Simulation summary

We ran r2SCAN on Ba substituting for Ac (8-fold site) in LiAc4HgGe2 (R-3m) (6.25% Ba) and found that its cell parameter a is 5.595 angstrom, its unit-cell parameter c is 27.55 angstrom, its average of the 8 shortest interatomic distances from the doping site is 3.463 angstrom and its relative change in volume per atom is 0.324 %.
When As substituting for Se (site 2 of 4) in MoSSe (P3m1) (1 in 12) is calculated with PBE+D3(BJ), the cell parameter a is 3.209 angstrom, the unit-cell parameter c is 24.61 angstrom, the average of the 3 shortest interatomic distances from the doping site is 2.533 angstrom and the relative change in volume per atom is -0.597 %.
When As₂Pd₂Sr (I4/mmm) is calculated with PBEsol, the cell parameter a is 4.360 angstrom, the unit-cell parameter c is 10.22 angstrom, the volumetric mass density is 7.694 g/cm3, the average nearest-neighbour interatomic distance is 2.690 angstrom and the minimum atomic pair distance r_min is 2.529 angstrom. In experiments on As2Pd2Sr (I4/mmm), a = 4.383, c = 10.179 Å.
When O₈Si₃Sn (Cmmm) is calculated with PBE, the cell parameter a is 6.094 angstrom, the b is 6.290 angstrom and the unit-cell parameter c is 5.704 angstrom.